First-principles data

[PBE+D3(BJ)] PdPt3Te4 in Cm, -1% biaxial strain in the (010) plane: a = 13.08 Å, b = 4.017 Å, lattice constant c = 6.801 Å, density = 11.35 g cm⁻³, average distance from each atom to its closest neighbor = 2.600 Å, d_min(Pd–first shell) = 2.606 Å